{"compound": "a 4-atom Ta cluster on bare AlN(10-10)", "system": "lowest heaped or upright form", "method": "r2SCAN+rVV10", "shortest Ta-Ta distance within the cluster [Å]": 2.44, "shortest distance to a surface N atom [Å]": 2.06, "net Bader charge on the cluster [e]": 0.31, "net Hirshfeld spin moment on the cluster [μB]": 1.6, "adhesion energy against the free cluster frozen in this shape (positive if bound) [eV]": 8.00}
{"compound": "6-atom Ta cluster on the bare MgO(100) surface", "system": "lowest heaped or upright form", "method": "r2SCAN+rVV10", "shortest Ta-Ta distance within the cluster [Å]": 2.29, "shortest distance to a surface O atom [Å]": 2.11, "net Bader charge on the cluster [e]": -0.09, "net Hirshfeld spin moment on the cluster [μB]": 1.6, "adhesion energy against the free cluster frozen in this shape (positive if bound) [eV]": 5.41}
{"compound": "adsorbed tantalum cluster of 5 atoms on single-layer WSe2", "system": "lowest heaped or upright form", "method": "r2SCAN+rVV10", "remark": "the program warned about an electronic state", "shortest Ta-Ta distance within the cluster [Å]": 2.47, "shortest distance to a surface Se atom [Å]": 2.58, "net Bader charge on the cluster [e]": 1.52, "net Hirshfeld spin moment on the cluster [μB]": 0.7, "adhesion energy against the free cluster frozen in this shape (positive if bound) [eV]": 3.42}
{"compound": "cluster of 6 Ta atoms on Al(111)", "system": "lowest heaped or upright form", "method": "r2SCAN+rVV10", "shortest Ta-Ta distance within the cluster [Å]": 2.55, "shortest distance to a surface Al atom [Å]": 2.58, "net Hirshfeld spin moment on the cluster [μB]": 0.0, "adhesion energy against the free cluster frozen in this shape (positive if bound) [eV]": 13.74}
{"compound": "5-atom Ta nanocluster on the CH3-capped Si(111) surface, one CH3 per top Si atom", "system": "lowest heaped or upright form", "method": "r2SCAN+rVV10", "shortest Ta-Ta distance within the cluster [Å]": 2.49, "shortest distance to a surface H atom [Å]": 2.26, "net Bader charge on the cluster [e]": 0.35, "net Hirshfeld spin moment on the cluster [μB]": 0.7, "adhesion energy against the free cluster frozen in this shape (positive if bound) [eV]": 1.21}
{"compound": "5-atom Ta cluster on the bare m-HfO2(-111) surface", "system": "lowest heaped or upright form", "method": "r2SCAN+rVV10", "shortest Ta-Ta distance within the cluster [Å]": 2.57, "shortest distance to a surface O atom [Å]": 2.05, "net Bader charge on the cluster [e]": 1.07, "net Hirshfeld spin moment on the cluster [μB]": 0.8, "adhesion energy against the free cluster frozen in this shape (positive if bound) [eV]": 8.81}
{"compound": "cluster of 6 Ta atoms on Cu(100)", "system": "lowest flat-lying form", "method": "r2SCAN+rVV10", "shortest Ta-Ta distance within the cluster [Å]": 2.46, "shortest distance to a surface Cu atom [Å]": 2.51, "net Bader charge on the cluster [e]": 1.96, "net Hirshfeld spin moment on the cluster [μB]": 0.0, "adhesion energy against the free cluster frozen in this shape (positive if bound) [eV]": 16.90}
{"compound": "a 3-atom Ta cluster on monolayer h-BN", "system": "lowest flat-lying form", "method": "r2SCAN+rVV10", "shortest Ta-Ta distance within the cluster [Å]": 2.43, "shortest distance to a surface N atom [Å]": 2.23, "net Bader charge on the cluster [e]": 1.17, "net Hirshfeld spin moment on the cluster [μB]": 0.9, "adhesion energy against the free cluster frozen in this shape (positive if bound) [eV]": 3.52}
{"compound": "a 4-atom Ta cluster on bare β-Mo2N(001)", "system": "lowest flat-lying form", "method": "PBEsol", "shortest Ta-Ta distance within the cluster [Å]": 2.69, "shortest distance to a surface N atom [Å]": 1.98, "net Bader charge on the cluster [e]": 1.20, "net Hirshfeld spin moment on the cluster [μB]": 0.0, "adhesion energy against the free cluster frozen in this shape (positive if bound) [eV]": 16.14}
{"compound": "cluster of 2 Ta atoms on Ir(111)", "system": "lowest flat-lying form", "method": "r2SCAN+rVV10", "shortest Ta-Ta distance within the cluster [Å]": 3.08, "shortest distance to a surface Ir atom [Å]": 2.37, "net Bader charge on the cluster [e]": 2.17, "net Hirshfeld spin moment on the cluster [μB]": 0.4, "adhesion energy against the free cluster frozen in this shape (positive if bound) [eV]": 14.26}
{"compound": "adsorbed tantalum cluster of 6 atoms on single-layer MoS2", "system": "lowest flat-lying form", "method": "r2SCAN+rVV10", "shortest Ta-Ta distance within the cluster [Å]": 2.84, "shortest distance to a surface S atom [Å]": 2.30, "net Bader charge on the cluster [e]": 5.19, "net Hirshfeld spin moment on the cluster [μB]": 0.0, "adhesion energy against the free cluster frozen in this shape (positive if bound) [eV]": 13.53}
{"compound": "Ta_5/α-Al2O3(0001) (clean surface)", "system": "lowest heaped or upright form", "method": "r2SCAN+rVV10", "shortest Ta-Ta distance within the cluster [Å]": 2.43, "shortest distance to a surface O atom [Å]": 2.12, "net Bader charge on the cluster [e]": 0.85, "net Hirshfeld spin moment on the cluster [μB]": 0.8, "adhesion energy against the free cluster frozen in this shape (positive if bound) [eV]": 7.60}